According to r2SCAN+U, the (01-12) surface plane of ScCrB2O6 (No. 148) has a surface energy γ of 1.3 J/m².
According to r2SCAN+rVV10, the (1 0 -1) surface plane of PdTl2As4Se8 (No. 2) (remark: perhaps lowered by a distortion) has a surface energy γ of 0.2 J/m².
According to DFT (r2SCAN), the (0 0 1) surface plane of Zn3Ga9O16 (zinc gallium oxide) (No. 115) has a surface energy γ of 0.7 J/m².
At the r2SCAN+rVV10 level, the (312) surface of BiAlTe (Pnma) shows a surface energy γ of 0.6 J/m².
At the DFT (r2SCAN) level, the (1 2 1) surface plane of orthorhombic YF3 (No. 62) shows a surface energy γ of 0.8 J/m².
At the DFT (r2SCAN) level, the (102) surface of Mo2O (I41/amd) shows a surface energy γ of 1.5 J/m².
According to DFT (r2SCAN), the (11-20) surface plane of SrNiH3 (strontium nickel hydride) (No. 194) (spin polarization neglected) has a surface energy γ of 0.8 J/m².
According to r2SCAN+rVV10, the (100) surface of TeSe2 (C2) has a surface energy γ of 0.2 J/m².
According to DFT (r2SCAN), the (0 0 1) surface plane of Sc-Mg-Ag compound Sc4MgAg3 (No. 47) has a surface energy γ of 1.2 J/m².
According to DFT (r2SCAN), the (1 1 2) surface plane of CaSm2Se4 (calcium samarium selenide) (No. 122) has a surface energy γ of 0.6 J/m².
At the DFT (r2SCAN) level, the (1 0 1) surface plane of SnHgAgSr4Sb (No. 123) shows a surface energy γ of 0.5 J/m².
According to DFT-PBEsol, the (1 0 3) surface plane of IrCaSi2P (No. 107) has a surface energy γ of 1.3 J/m².
According to DFT (r2SCAN), the (210) surface of half-Heusler TiNiSn (F-43m) (no spin) has a surface energy γ of 2.1 J/m².
At the DFT (r2SCAN) level, the (1 1 2) surface plane of Fe-Ga-Al compound Fe4GaAl3 (No. 47) shows a surface energy γ of 1.5 J/m².
At the DFT (r2SCAN) level, the (201) surface of ZnMn4FeN6 (C2/m) shows a surface energy γ of 1.3 J/m².
At the DFT (r2SCAN) level, the (0001) surface plane of BaMg2N2 (barium magnesium nitride) (No. 164) shows a surface energy γ of 0.7 J/m².
According to DFT (r2SCAN), the (1 1 1) surface plane of HgCd2ZnSb4 (mercury cadmium zinc antimonide) (No. 4) has a surface energy γ of 0.3 J/m².
At the DFT (r2SCAN) level, the (0001) surface plane of rocksaline MoMgN2 (remark: may be polar) shows a surface energy γ of 3.8 J/m².
At the r2SCAN+rVV10 level, the (0 0 1) surface plane of ZnIn2SnAs4 (zinc indium tin arsenide) (No. 82) (different surface termination) (remark: may be polar) shows a surface energy γ of 1.0 J/m².
According to r2SCAN+rVV10, the (1 0 -1) surface plane of K3AgAl4O8 (potassium silver aluminum oxide) (No. 4) (remark: may be polar) has a surface energy γ of 1.4 J/m².
According to r2SCAN+rVV10, the (103) surface of Cu3GeS4 (I-42m) has a surface energy γ of 0.8 J/m².
At the r2SCAN+rVV10 level, the (0001) surface plane of Cs2Au3Br (cesium gold bromide) (No. 164) shows a surface energy γ of 0.4 J/m².
At the DFT (r2SCAN) level, the (11-21) surface plane of Tl2Mg2O5 (thallium magnesium oxide) (No. 194) (remark: perhaps lowered by a distortion) shows a surface energy γ of 0.8 J/m².
At the DFT (r2SCAN) level, the (0 0 1) surface plane of ScNbO4 (scandium niobium oxide) (No. 4) shows a surface energy γ of 1.2 J/m².